Simulation summary

compound	case	method	remark	result
N2H4* dissociation to NH2NH* + H* on CH2CHCH2/Ir(211) with 1.8 CH2CHCH2 species/nm²	1.09 nm² cell	r²SCAN+rVV10//rev-vdW-DF2	the same calculation in rev-vdW-DF2 missed its lab check on clean surfaces' barriers	activation barrier from the adsorbed reactant 0.58 eV; reverse activation barrier from the separately adsorbed products 1.36 eV; energy of the transition state less that on the clean surface, both relative to the gas 0.43 eV
reaction ScCp2Cl* → ScCpCl* + (Cp)* on Al/Sc-terminated Al3Sc(111) precovered with 5.4 C2H5 per nm²	2.03 nm² cell	RPBE//rev-vdW-DF2	the layer rearranges into a higher form than its reference, and a lower one may exist; DFT didn't follow the whole path; the reactant is unbound in this method, so this means little	activation barrier from the adsorbed reactant 3.70 eV
Nb(CH3)3Cl2* dissociation to Nb(CH3)2Cl2* and CH3* on Si-precovered, Si-terminated NbSi2(10-12) (13.7 added atoms/nm²)	1.53 nm² cell	optB88-vdW//rev-vdW-DF2	the same calculation in rev-vdW-DF2 missed its lab check on clean surfaces' barriers; an adsorbed state may be short-lived; a ligand has nearly left the adsorbed molecule; the layer has a lower arrangement that the search missed; the barrier may be too high, as the path starts above the reactants' lowest state	activation barrier from the adsorbed reactant 0.67 eV
the reaction SiBrCl* → SiBr* + Cl* on Si-terminated Mo5Si3(110)	-	r²SCAN+rVV10//rev-vdW-DF2	the same calculation in rev-vdW-DF2 missed its lab check	activation barrier from the adsorbed reactant 0.86 eV
the reaction WOCl4* → WCl4* + O* on Si-terminated tetragonal WSi2(112) precovered with 4.8 CH3 per nm²	1.24 nm² cell	r²SCAN+rVV10//rev-vdW-DF2	the same calculation in rev-vdW-DF2 missed its lab check on clean surfaces' barriers; includes a transfer of charge that depends on the cell, and is probably overstated	activation barrier from the adsorbed reactant 1.04 eV
reaction Ru(Me-amd)2(CO)2* → Ru(CH3NC(CH3)NCH2)(Me-amd)(CO)2* + H* on Ru(10-15) precovered with 5.9 CO per nm²	1.69 nm² cell, Me-amd: N,N'-dimethylacetamidinate	rev-vdW-DF2	this method missed its lab check on clean surfaces' barriers	activation barrier from the adsorbed reactant 0.82 eV
HBr* → Br* + H* step on Al-terminated Al3Ti(110) carrying a preadsorbed bromine density of 8.6 per nm²	1.4 nm² cell	rev-vdW-DF2	this method missed its lab check on clean surfaces' barriers; the surface itself rearranges; the layer rearranges into a lower form than its reference; the layer has a lower arrangement that the search missed; counts from the reactant's rearranged layer; may include a further rebuilding of the surface	activation barrier from the adsorbed reactant 0.93 eV
the reaction Rh(acac)(CO)2* → Rh(acac)(CO)* + CO* on Rh(111) precovered with 3.8 CO per nm²	1.57 nm² cell, acac: acetylacetonate	RPBE//rev-vdW-DF2	-	activation barrier from the adsorbed reactant 0.19 eV; energy of the transition state relative to the gas-phase reactant -0.37 eV; energy of the transition state less that on the clean surface, both relative to the gas 0.07 eV
loss of one H atom from adsorbed CH2NH2 to the surface, forming CHNH2* and H*, on Al-terminated Ni2Al3(10-11)	-	optB88-vdW//rev-vdW-DF2	the same calculation in rev-vdW-DF2 missed its lab check	activation barrier from the adsorbed reactant 1.59 eV
the reaction MoCl5* → MoCl4* + Cl* on Mo(321) precovered with 5.4 Si per nm²	1.11 nm² cell	RPBE//rev-vdW-DF2	an adsorbed state may be short-lived; it may split as it lands	activation barrier from the adsorbed reactant 0.07 eV
Ni(CH2CHCH2)2(ads) → Ni(CH2CHCH2)(ads) + CH2CHCH2(ads) on NiAl(110) (Al/Ni termination, Al precoverage 12.8 nm⁻²)	0.94 nm² cell	optB88-vdW//rev-vdW-DF2	the same calculation in rev-vdW-DF2 missed its lab check on clean surfaces' barriers; the surface itself rearranges; the top lies below the separated reactants or products	activation barrier from the adsorbed reactant -0.02 eV; energy of the transition state relative to the gas-phase reactant -2.12 eV
the reaction SiFCH3* → SiCH3* + F* on Mo/Si-terminated tetragonal MoSi2(110)	-	r²SCAN+rVV10//rev-vdW-DF2	the same calculation in rev-vdW-DF2 missed its lab check	activation barrier from the adsorbed reactant 0.45 eV
the reaction SiH4* → SiH3* + H* on Ru/Si-terminated CsCl-type RuSi(110) precovered with 3.1 PF3 per nm²	0.97 nm² cell	optB88-vdW//rev-vdW-DF2	the same calculation in rev-vdW-DF2 missed its lab check on clean surfaces' barriers	activation barrier from the adsorbed reactant 0.30 eV; reverse activation barrier from the separately adsorbed products 0.48 eV; energy of the transition state relative to the gas-phase reactant -0.81 eV; energy of the transition state less that on the clean surface, both relative to the gas 0.20 eV
CH2CCHC* → CHCCHC* + H* on θ-CuAl2(101) (Al/Cu-terminated)	-	rev-vdW-DF2	this method missed its lab check; the surface itself rearranges	activation barrier from the adsorbed reactant 1.52 eV
the reaction Co(acac)2* → Co(CH3C(O)CHC(CH2)O)(acac)* + H* on Co/Si-terminated CoSi(100) precovered with 10.2 H per nm²	1.56 nm² cell, acac: acetylacetonate	RPBE//rev-vdW-DF2	the reactant is unbound in this method, so this means little	activation barrier from the adsorbed reactant 1.73 eV
reaction Ru(dmbd)(CO)3* → Ru(dmbd)(CO)2* + CO* on Al-terminated RuAl(100) precovered with 16.1 H per nm²	1.61 nm² cell, dmbd: 2,3-dimethylbutadiene	r²SCAN+rVV10//rev-vdW-DF2	the same calculation in rev-vdW-DF2 missed its lab check on clean surfaces' barriers; the barrier may be too high, as the path starts above the reactants' lowest state; the saddle has no imaginary mode on a rigid slab	activation barrier from the adsorbed reactant 0.93 eV; energy of the transition state relative to the gas-phase reactant -1.87 eV; energy of the transition state less that on the clean surface, both relative to the gas -1.38 eV